{"formula": "Pb₃S₂Se₂Sn", "sg": "Cmmm, No. 65", "xc": "r2SCAN meta-GGA", "minimum optical phonon frequency ω_min at the Γ point (imaginary modes negative) [1/cm]": -98.37}
{"formula": "wolframite-type gallium orthotantalate", "case": "ε_biax = -1.2% in the (001) plane", "xc": "HSE06 hybrid DFT", "minimum optical phonon frequency ω_min at the Γ point (imaginary modes negative) [1/cm]": 118.8}
{"formula": "GaHfMoZr", "sg": "P4mm, No. 99", "xc": "DFT (PBEsol)", "minimum optical phonon frequency ω_min at the Γ point (imaginary modes negative) [1/cm]": 107.4, "ab-plane electron-phonon resistivity at room temperature [μΩ cm]": 21.66, "phonon-induced electrical resistivity in the c direction at room temperature [μΩ cm]": 41.65, "dimensionless electron–phonon coupling λel-ph": 0.428, "electron mean free path at room temperature [nm]": 5.739}
{"formula": "AsAu₃Te₄", "sg": "I4̄2m, No. 121", "case": "ε_biax = +1.5% in the (001) plane", "xc": "DFT (PBEsol)", "minimum optical phonon frequency ω_min at the Γ point (imaginary modes negative) [1/cm]": 26.59}
{"formula": "LiSeTeY", "sg": "R3m, No. 160", "xc": "DFT (PBEsol)", "minimum optical phonon frequency ω_min at the Γ point (imaginary modes negative) [1/cm]": 103.3, "orientation-averaged phonon thermal conductivity at room temperature [W m⁻¹ K⁻¹]": 1.406, "lattice thermal conductivity perpendicular to the c axis at room temperature [W m⁻¹ K⁻¹]": 1.680, "c-axis component of the lattice thermal conductivity tensor at room temperature [W m⁻¹ K⁻¹]": 0.857, "lattice thermal conductivity (κxx + κyy + κzz)/3 at room temperature with one isotope per element [W m⁻¹ K⁻¹]": 1.417}
{"formula": "Ba₃GeO₅", "sg": "P4̄3m, No. 215", "xc": "DFT (PBEsol)", "minimum optical phonon frequency ω_min at the Γ point (imaginary modes negative) [1/cm]": 52.29, "⟨ε∞⟩": 3.746, "zero-frequency electronic refractive index (directional average)": 1.935, "birefringence n∥ − n⊥ relative to the optic axis": 0.000, "measured": "Ba3GeO5 (tetragonal): refractive index = 1.91 (at 589 nm, greatest principal value)"}
{"formula": "BeZnGe2As4", "sg": "I-4", "case": "-1% uniaxial strain along [110]", "xc": "HSE06 hybrid DFT", "minimum optical phonon frequency ω_min at the Γ point (imaginary modes negative) [1/cm]": 90.15}
{"formula": "Cu₂InSn₄", "sg": "R3̄m, No. 166", "case": "ε_biax = -1% in the (112̄0) plane", "xc": "r2SCAN meta-GGA", "minimum optical phonon frequency ω_min at the Γ point (imaginary modes negative) [1/cm]": 53.88}
{"formula": "AlCsCuF₆", "sg": "C2, No. 5", "case": "constrained to the CsAgAlF₆ lattice", "xc": "SevenNet-0 (machine-learned potential)", "minimum optical phonon frequency ω_min at the Γ point (imaginary modes negative) [1/cm]": 43.48}
{"formula": "TaW3", "sg": "Immm", "xc": "EAM (force field)", "minimum optical phonon frequency ω_min at the Γ point (imaginary modes negative) [1/cm]": 117.4}
{"formula": "TiTaSi", "sg": "P4/nmm", "xc": "PET-OMat-S (machine-learned potential)", "minimum optical phonon frequency ω_min at the Γ point (imaginary modes negative) [1/cm]": 132.0}
{"formula": "Ag2Cu2InSn", "sg": "I4mm", "xc": "HSE06 hybrid DFT", "minimum optical phonon frequency ω_min at the Γ point (imaginary modes negative) [1/cm]": 56.36}
{"formula": "InLuSe₂", "sg": "R3m, No. 160", "xc": "r2SCAN meta-GGA", "minimum optical phonon frequency ω_min at the Γ point (imaginary modes negative) [1/cm]": 37.59}
{"formula": "CoSn", "sg": "P63/mmc", "xc": "DFT (PBEsol)", "minimum optical phonon frequency ω_min at the Γ point (imaginary modes negative) [1/cm]": 149.8}
{"formula": "Sc₂Se₇Si₂", "sg": "C2/m, No. 12", "xc": "DFT (PBEsol)", "minimum optical phonon frequency ω_min at the Γ point (imaginary modes negative) [1/cm]": -125.7}
{"formula": "Ag₄GaInZn₂", "sg": "Cmmm, No. 65", "xc": "HSE06 hybrid DFT", "minimum optical phonon frequency ω_min at the Γ point (imaginary modes negative) [1/cm]": 35.93}